[r²SCAN+rVV10] HgCaBaAs2 in C2/m, No. 12: volume per atom = 32.5 Å³/atom
[r2SCAN] Au2RbCsO2 in Fmm2, No. 42: ΔH_f = -0.93 eV/atom
[rev-vdW-DF2] Sc3SbI6 in P-6, No. 174: volumetric mass density = 4.39 g cm⁻³, energy relative to competing phases = 61 meV/atom
[r²SCAN+U] WMnMg2O6 in R3, No. 146: maximum on-site magnetic moment = 4.10 μB, μ_0M_s = 0.00 T, lowest energy among non-FM spin configurations, referenced to FM = -3 meV per magnetic atom
[PBE] In4Pd5Tb in C2/m, No. 12 (remark: 4f moments left out): net magnetic moment μ = 0.00 μB per atom
[the learned potential PET-MAD, at its own relaxed structure and not DFT's] Cu4Ag3Li4O9 in C2/m, No. 12: MLIP-relaxed volume = 10.71 Å³/atom, E_f (MLIP energies, MLIP-relaxed geometries) = -0.935 eV/atom, ML-potential decomposition energy (negative if stable, all structures relaxed with the same potential) = 113 meV/atom
[r2SCAN] Ga2Co6Nb3Si in Immm, No. 71: volumetric mass density = 8.61 g cm⁻³, energy relative to competing phases = 24 meV/atom, E_coh per atom = 5.21 eV/atom, N(E_F) = 0.13 per eV per atom
[r²SCAN+rVV10] bismuth selenobromide (BiSeBr) in P3m1, No. 156: volume per atom = 31.6 Å³/atom
[r2SCAN] TlAu2P2 in Cmcm, No. 63: net magnetic moment μ = 0.00 μB per atom
[r²SCAN+rVV10] RbMo2Br4Cl3 in C2: ΔH_f = -1.22 eV/atom
[r²SCANh] CrAg2Cs2S4 in Ibam, No. 72: r²SCANh bandgap E_g = 1.53 eV, E_g,dir − E_g (r2SCANh) = 0.02 eV
[r²SCAN+rVV10] titanium trichloride (TiCl3) in Immm, No. 71: ΔH_f = -1.93 eV/atom [expt.: TiCl3 (phase not stated): formation enthalpy = -721.7 kJ/mol (298.15 K)]
[PBE+U] Cr2FeO7 in C2, No. 5: volumetric mass density = 3.11 g cm⁻³
[PBE] CeTiGe in P4/nmm: shear modulus μ = 29 GPa, tensile modulus = 75 GPa
[r2SCAN] MgBeSi2N4 in Pmn21: ΔH_f = -1.32 eV/atom
[r2SCAN] Th2OsN4 in I4/mmm: ΔH_f = -1.21 eV/atom
[HSE06] BeHfN2 in P3m1: calculated band-gap energy = 3.10 eV
[r²SCAN+rVV10] Ti4CBi2 in Pmma, No. 51: net magnetic moment μ = 0.00 μB per atom
[r2SCAN] Co4FePr in Cmmm, No. 65: volumetric mass density = 8.10 g cm⁻³, energy relative to competing phases = 100 meV/atom, N(E_F) = 0.79 per eV per atom
[r2SCAN] Co3Ti2Si2 in R3m, No. 160: net magnetic moment μ = 0.14 μB per atom
[r2SCAN] Rh6Ge2B in P-62m: ΔH_f = -0.33 eV/atom
[PBE] BiK2IO6 in R-3, No. 148: volume per atom = 15.2 Å³/atom
[HSE06+D3] NiTlCl3 in Pm-3m, No. 221: net magnetic moment μ = 0.00 μB per atom
[r2SCAN] CuCsF3 in I4/mcm, No. 140: volume per atom = 16.4 Å³/atom